Calculated properties

Formula & Symmetry & Functional & Total energy with respect to the Cm-ordered phase [meV per atom] \\
\hline
ordered HgS0.5Se0.5 & Cm, no. 8 & PET-OMat-S (machine-learned potential) & 1.550 \\